DFT results

With PBEsol ΔSCF on r2SCAN geometries, we obtain for fluorine on the oxygen site adjacent to hafnium on the yttrium site in C-type Y2O3 (charge 0, on the Y site with 6 O at 2.25 to 2.33 Å, atom: O with 1 Hf at 2.07 Å and 3 Y at 2.33 to 2.40 Å, 2.1 Å from the defect) (remark: such values missed their lab check) a core-level O 1s binding-energy shift (relative to the perfect crystal) of 0.32 eV.
Calculations on an O atom (neighbours Zn at 2.02 Å (which has 4 O), Ga at 2.07 Å (5 O), Zn at 2.10 Å (4 O), In at 2.21 Å (5 O); 3.83 Å from the defect) at an O vacancy (charge +2; the missing O was bonded to 4 Zn; nearest metals Zn at 2.0 Å, Zn at 2.1 Å, Zn at 2.1 Å, Zn at 2.3 Å and Ga at 3.3 Å) in amorphous In-Ga-Zn oxide (In:Ga:Zn = 5:1:6) with HSE06 ΔSCF on r2SCAN geometries (remark: not checked against measurements; a learned potential made the glass; without the cell's charged background, about 0.2 eV higher per unit of positive charge) yield a core-level O 1s binding-energy shift (relative to its element's mean in the defect-free film) of 0.17 eV.
With r2SCAN ΔSCF on r2SCAN+rVV10 geometries, we obtain for an O atom (in C4H10AlO; bonded to C and Al, and to La of the surface; accepting 2 H bonds from O) of the adsorbed product of the step O-H* + AlMe2(OiPr) → O-AlMe(OiPr)* + CH4 on hydroxylated hexagonal La2O3(0001), with 10.0 OH per nm² (coverage 0.83 per nm²) (remark: its lab check passed, but had no case like this; one of several forms of this termination; the surface is metastable, as it has a lower form; the substrate's O line converged slowly; the product may have lower forms; a little less sure, as it converged slowly) a core-level O 1s binding-energy shift (relative to the substrate's own line) of 2.95 eV and a final-state (screening) part of the O 1s shift (relative to the substrate's own line) of 1.45 eV.
Calculations on tin on the gallium site adjacent to zinc on the gallium site in monoclinic Ga2O3 (charge 0, on the Ga site with 6 O at 1.94 to 2.07 Å, atom: O with 1 Ga at 1.83 Å, 1 Sn at 1.99 Å and 1 Zn at 2.06 Å, 2.0 Å from the defect) with HSE06 ΔSCF on r2SCAN geometries (remark: such values missed their lab check) yield a core-level O 1s binding-energy shift (relative to the same site in the perfect crystal) of -0.04 eV and a core-level O 1s binding-energy shift (relative to the mean over O's sites in the perfect crystal) of -0.27 eV.
Calculations on an O atom (bonded to 1 Ga at 1.83 Å, 1 Al at 1.84 Å and 1 Cu at 1.91 Å; bonded to the added Cu; 0.7 Å into the amorphous InGaZnO4 from the interface) at Cu on Ga's site with added H (charge 0; spin moment 1 μB; 1.5 Å into the amorphous InGaZnO4 from the interface) in a stack of Al2O3 on InGaZnO4 (both amorphous) with HSE06 ΔSCF (remark: atoms' shifts narrowly missed their lab check; one small model of the interface; the mean of any spin-split line; includes a wider rearrangement of the stack) yield a core-level O 1s binding-energy shift (relative to the mean line inside the amorphous InGaZnO4 without the defect) of 0.19 eV.
With PBEsol ΔSCF on HSE06 geometries, we obtain for an O atom (bonded to 2 Si at 1.63 to 1.64 Å with an angle of 166°; 2.8 Å from the defect's centre; 2.8 Å into the amorphous SiO2 from the Si/SiO2 interface at the channel's upper face) at interstitial H (charge 0; spin moment 1 μB; 1.3 Å into the amorphous SiO2 from the Si/SiO2 interface at the channel's upper face) in a stack of film of ZrO2 on SiO2-covered Si(001) (remark: atoms' shifts narrowly missed their lab check; one small model of the interface; the mean of any spin-split line) a core-level O 1s binding-energy shift (relative to the mean line inside the amorphous SiO2 on the channel's upper face without the defect) of -0.04 eV.
With r2SCAN ΔSCF on HSE06 geometries, we obtain for an O atom (bonded to 1 H at 1.00 Å and 2 Al at 1.76 to 1.80 Å; bonded to the added H; 1.2 Å into the amorphous Al2O3 from the interface) at an O vacancy with added H (charge +3; 1.6 Å into the amorphous Al2O3 from the interface) in a stack of amorphous Al2O3 on β-Ga2O3(-201) (remark: atoms' shifts narrowly missed their lab check; one small model of the interface; the glass has partly ordered; includes a wider rearrangement of the stack; atoms move off their sites; the passivant doesn't stay bonded at the defect) a core-level O 1s binding-energy shift (relative to the same atom without the defect) of 2.56 eV.
Calculations on the O atom (of those within 4 Å) whose 1s level changes most at interstitial H (charge -1) in amorphous In-Ga-Zn oxide (In:Ga:Zn = 5:1:3) with LAK ΔSCF on r2SCAN geometries (remark: not checked against measurements; a learned potential made the glass; without the cell's charged background, about 0.2 eV higher per unit of positive charge; some sites include a lasting rearrangement of the glass; most sites probably have a lower form) yield a core-level O 1s binding-energy shift (relative to its element's mean in the defect-free film, mean over 24 sites) of -0.40 eV, a core-level O 1s binding-energy shift (relative to its element's mean in the defect-free film, lowest of 24 sites) of -0.94 eV, a core-level O 1s binding-energy shift (relative to its element's mean in the defect-free film, highest of 24 sites) of 0.41 eV, a core-level O 1s binding-energy shift (relative to its element's mean in the defect-free film, mean over the 3 sites where it's bonded to 2 In and 1 Zn) of -0.66 eV, a core-level O 1s binding-energy shift (relative to its element's mean in the defect-free film, mean over the 5 sites where it's bonded to 2 In and 2 Zn) of -0.53 eV and a core-level O 1s binding-energy shift (relative to its element's mean in the defect-free film, mean over the 3 sites where it's bonded to 3 In and 1 Zn) of -0.70 eV.